Calculated properties

## Hg2SeTe in Pmc21, (110) surface, 7.7 Å film
PBEsol results
mean distance to the nearest neighbour: 2.640 Å
distance between the film's outermost nuclei: 5.783 Å
shortest distance between two atoms: 2.539 Å